crystal	symmetry	functional	result
Sc-Ta-Ni-Sn compound ScTaNi2Sn2	R3m, #160	r²SCAN	electron occupation of the 5s subshell per tin atom 1.4; centre of gravity of the occupied Sn 5s states with respect to the top of the valence band -7.87 eV; electron occupation of the 5p subshell per tin atom 3.2; centre of gravity of the occupied Sn 5p states with respect to the top of the valence band -2.80 eV
YScMn2Ge2C	Cm	r²SCAN	distance between the nearest manganese and carbon atoms 1.88 Å; distance between the nearest manganese and germanium atoms 2.43 Å; distance between the nearest scandium and carbon atoms 2.44 Å; distance between the nearest yttrium and carbon atoms 2.56 Å